When solute Ir atoms in hexagonal WC (tungsten carbide) in P-6m2 (rich limits from the elemental reference phases or the onset of spontaneous vacancy formation, neglecting secondary compound phases) is calculated with optB86b-vdW on r2SCAN geometries (remark: the same calculation in r2SCAN missed its lab check; this route is in doubt), the Q (V_C mechanism, equilibrium, W-rich, from the most stable site) is 10.21 eV and the C-rich equilibrium activation enthalpy of diffusion via V_C, with its most stable site as the zero of energy is 11.68 eV.